First-principles data

r2SCAN+rVV10 gives MgTl2O2 (R-3m) a volume of 16.6 Å3/atom.